DFT results

formula	system	theory	remark	result
uncovered (0001) face of ruthenium	band of the Mo-F stretch of F bonded to Mo and Ru (the higher in wavenumber of 2 such; one mode per cell) at the reacting site after the step MoF6 → MoF5* + F*, 1.0 nm² cell	PBEsol	such values missed their lab check in r2SCAN+rVV10; the product may have lower forms	harmonic vibrational wavenumber ν̃ 501 cm-1
B4 ZnO	Al_Zn-Cu_Zn associate, in its lowest form at each charge	HSEsol	not checked against measurements	relaxation volume for q = +1, E_F at the VBM -2.1 Å³; relaxation volume of the defect with charge +1, electron chemical potential at the CBM 0.2 Å³; change in formation energy per unit tensile biaxial strain in the (001) plane for charge state +1 with the Fermi level at the valence band maximum -10 meV/%; strain derivative of the defect formation energy for uniaxial stress along [100] (tensile strain positive), charge state +1, E_F at the VBM, minimum over defect orientations -20 meV/%; formation energy change per unit tensile strain under [100] uniaxial stress, highest value over orientations, q = +1, E_F at the valence band maximum 6 meV/%